DFT results

According to r²SCAN, NaYC (space group I4/mmm) has a volume of 23 A^3/atom.